## Si8TaW3 (Pmmm)
SCAN results
volume: 13.5 Å³ per atom

## ordered Cu2ZnSiSe2.5S1.5 (P1), +4.5% shear deformation between [001] and [100]
r2SCAN results
remark: doubtful
mean electronic relative permittivity: 7.459
long-wavelength refractive index (mean over directions): 2.731

## C2Cr2NTa (Amm2)
PBEsol results
volume: 9.0 Å³ per atom

## Co7Mn (Fm-3m)
HSE06 results
remark: without LO-TO splitting
highest zone-center phonon frequency: 301 cm⁻¹